Calculations on KH3Se2O6 [#60] (cell and ions relaxed in r2SCAN+rVV10) with G0W0@r2SCAN, plus r2SCAN's shift by spin-orbit coupling yield a calculated smallest valence-to-conduction band separation at the same k-point of 7.62 eV. In experiments on it, the optical gap is 4.9 eV (single crystal, 298 K, approximate value, optical absorption edge).
With r2SCAN+D3, we obtain for ordered In0.5Al0.5P [#122] a calculated smallest valence-to-conduction band separation at the same k-point of 1.97 eV. Experimentally, In0.5Al0.5P (alloy, F-43m) has a smallest direct gap of 2.61 eV (film, 6e+17 carriers per cm³, p-type cladding layer in laser structure, photoreflectance).